We ran r²SCAN+rVV10 on AuThNTe (P4/nmm, no. 129) and found that its formation energy from the elements is -1.24 eV/atom.
When Na2SnP2 (Pnma, no. 62) is calculated with r²SCAN+rVV10, the formation energy from the elements is -0.36 eV/atom.
When In2ThI6 (P21/c, no. 14) is calculated with r²SCAN+rVV10, the formation energy from the elements is -1.01 eV/atom.
We ran PBE on BaZnGe (P-6m2, no. 187) (NM calculation) and found that its formation energy from the elements is -0.50 eV/atom.
We ran r2SCAN on LaMgPd2 (Fm-3m) and found that its formation energy from the elements is -0.66 eV/atom.
We ran r2SCAN on ZrSn2 (Fddd, no. 70) and found that its formation energy from the elements is -0.43 eV/atom.
When CaYS2 (P4/nmm, no. 129) is calculated with r2SCAN, the formation energy from the elements is -2.36 eV/atom.
When LaCuPb (P63/mmc) is calculated with r2SCAN, the formation energy from the elements is -0.53 eV/atom.
We ran r2SCAN on Ag3PS4 (Pmn21, no. 31) and found that its formation energy from the elements is -0.27 eV/atom.
We ran r2SCAN on La2Ni2I (P-6m2, no. 187) and found that its formation energy from the elements is -0.78 eV/atom.
When CeCuPb (P63mc, no. 186) is calculated with r2SCAN, the formation energy from the elements is -0.48 eV/atom.
We ran r2SCAN on ScMg2 (P63/mmc, no. 194) and found that its formation energy from the elements is 0.04 eV/atom.